## BaSi2 (space group P6/mmm), uniaxially strained by +1% along [11-20]
revTPSS results
density of states within about 0.2 eV of the Fermi energy: 0.569 states/eV per atom
Fermi-surface average of vF: 5.669 10⁵ m/s
strain-induced change in total energy: 0.177 meV/atom
σ_uniaxial (tensile > 0): 0.299 GPa

## CdPdPt (space group C2/m)
optPBE-vdW results
density of states within about 0.2 eV of the Fermi energy: 0.563 states/eV per atom

## Cl3CoTl (space group P63/mmc)
PBEsol+SOC results
density of states within about 0.2 eV of the Fermi energy: 0.865 states/eV per atom
largest atomic spin magnetic moment: 2.397 μB
maximum on-site orbital magnetic moment (absolute value): 0.225 μB

## PdIn2 (space group P4/nmm)
vdW-DF-C09 results
density of states within about 0.2 eV of the Fermi energy: 0.276 states/eV per atom

## Au2SnSb (space group R-3m)
BEEF-vdW results
density of states within about 0.2 eV of the Fermi energy: 0.475 states/eV per atom
Fermi-surface average of vF: 9.397 10⁵ m/s

## Fe2RhV (space group I4/mmm)
BEEF-vdW results
remark: doubtful
density of states within about 0.2 eV of the Fermi energy: 1.076 states/eV per atom
Fermi-surface average of vF: 2.668 10⁵ m/s
spin polarization ratio near the Fermi energy: -58.35 %
largest atomic spin magnetic moment: 2.469 μB

## RhHf (space group Pm-3m)
HSE12s results
density of states within about 0.2 eV of the Fermi energy: 0.733 states/eV per atom
Fermi-surface average of vF: 6.562 10⁵ m/s

## Ge2S3 (space group C2/m)
LDA results
density of states within about 0.2 eV of the Fermi energy: 0.364 states/eV per atom
Hill shear modulus: 23.09 GPa
aggregate Young's modulus Y (VRH): 59.89 GPa
ν (Hill average): 0.296
measured: Ge2S3 (amorphous): shear modulus 10.46 GPa (glass, listed for glass transition range), Poisson's ratio 0.244 (glass)

## GeNbTi (space group I4/mmm), at the lattice parameters of HfTiGe
r2SCAN+rVV10 results
density of states within about 0.2 eV of the Fermi energy: 0.666 states/eV per atom

## Ca2Ga3 (space group Immm), at the lattice parameters of Ca2Al3
PBEsol results
density of states within about 0.2 eV of the Fermi energy: 0.596 states/eV per atom
unscreened plasma energy averaged over polarisation directions: 5.426 eV
direction-averaged resistivity scaling figure of merit (ρ0λ): 12.85 10⁻¹⁶ Ω m²

## GeInY2 (space group Amm2), at the lattice parameters of La2InGe
HSE06 results
density of states within about 0.2 eV of the Fermi energy: 0.585 states/eV per atom
Fermi-surface average of vF: 4.155 10⁵ m/s

## Cu5TeY (space group P4/mmm), at the lattice parameters of YPd5Te
vdW-DF3-opt2 results
density of states within about 0.2 eV of the Fermi energy: 0.434 states/eV per atom

## Ir3Mo (space group P63/mmc), (11-20)-plane biaxial strain: -1.2%
OFR2 results
density of states within about 0.2 eV of the Fermi energy: 0.586 states/eV per atom
strain-induced change in total energy: 10.00 meV/atom
average in-plane normal stress (+ tensile, − compressive): -9.321 GPa

## GeHf (space group P63/mmc), starting from the NiAs-type structure
HSE12s results
density of states within about 0.2 eV of the Fermi energy: 0.292 states/eV per atom
Fermi-surface average of vF: 5.853 10⁵ m/s

## MgNZr3 (space group Pmmm), uniaxially strained by -3.6% along [100]
LDA results
density of states within about 0.2 eV of the Fermi energy: 0.711 states/eV per atom

## Au4Cu3 (space group I4/mmm)
PBEsol results
density of states within about 0.2 eV of the Fermi energy: 0.299 states/eV per atom
Hill shear modulus: 26.17 GPa
aggregate Young's modulus Y (VRH): 74.68 GPa
C11: 186.7 GPa
C12: 161.8 GPa
C13: 167.5 GPa

## Ni2Si2Sr (space group I4/mmm), -3.6% (001) biaxial strain, out-of-plane dimension fixed
LDA (VWN) results
density of states within about 0.2 eV of the Fermi energy: 0.587 states/eV per atom

## AlAuCaSr (space group Amm2), at the lattice parameters of SrCaAuZn
PBEsol results
density of states within about 0.2 eV of the Fermi energy: 0.828 states/eV per atom
Fermi-surface average of vF: 3.996 10⁵ m/s
unscreened plasma energy averaged over polarisation directions: 4.110 eV
direction-averaged resistivity scaling figure of merit (ρ0λ): 14.35 10⁻¹⁶ Ω m²

## LaPdSi (space group P-6m2)
HISS+SOC results
density of states within about 0.2 eV of the Fermi energy: 0.519 states/eV per atom
Fermi-surface average of vF: 5.413 10⁵ m/s
Hill shear modulus: 26.41 GPa
aggregate Young's modulus Y (VRH): 72.70 GPa
C11: 152.0 GPa
C12: 98.70 GPa

## Mo3N4W (space group Pmm2)
PBEsol results
density of states within about 0.2 eV of the Fermi energy: 0.532 states/eV per atom
Hill shear modulus: 177.3 GPa
aggregate Young's modulus Y (VRH): 460.4 GPa
ν (Hill average): 0.299
longitudinal sound speed in the polycrystalline material: 7.488 km s⁻¹
aggregate shear-wave velocity VS: 4.012 km s⁻¹

## Fe3Al (space group Fm-3m)
HSE06 results
density of states within about 0.2 eV of the Fermi energy: 0.531 states/eV per atom
spin polarization ratio near the Fermi energy: -57.19 %
largest atomic spin magnetic moment: 3.114 μB
measured: ordered moment 2.14 μB (for Fe, Fe I site)

## GaRhRuZr (space group F-43m)
HSEsol results
density of states within about 0.2 eV of the Fermi energy: 0.038 states/eV per atom
Hill shear modulus: 118.3 GPa
aggregate Young's modulus Y (VRH): 302.3 GPa
C11: 382.4 GPa
C12: 148.6 GPa
C44: 119.3 GPa

## LaPtRh (space group Imma)
LDA results
density of states within about 0.2 eV of the Fermi energy: 0.687 states/eV per atom

## CrGa2Te4 (space group P-3m1)
r2SCAN+rVV10+SOC results
density of states within about 0.2 eV of the Fermi energy: 0.350 states/eV per atom
largest atomic spin magnetic moment: 3.731 μB
maximum on-site orbital magnetic moment (absolute value): 0.043 μB